Formula; Space group; System; Method; Remark; Result
CuAgS₂; P2₁/c, monoclinic; under biaxial strain of +1.5% in the (001) plane; DFT (PBE); -; "longest distance from S to its first shell of neighbours 2.557 Å; strain normal to the (001) plane -1.649 %"
Pb₂AlGaMn₂; P4mm, tetragonal; -; WC; doubtful: the result may owe much to the strain of another method's geometry; "density of states within about 0.2 eV of the Fermi level 0.710 states/eV per atom; spin polarisation near the Fermi level -29.33 %; largest spin moment on one atom 3.052 μB"
Bi₂GaIn; P3m1, trigonal; -; r2SCAN+rVV10; -; density of states within about 0.2 eV of the Fermi level 0.069 states/eV per atom
Nb₂MgSr₃O₉; P-3m1, trigonal; -; r2SCAN+rVV10; -; formation energy -3.3 eV per atom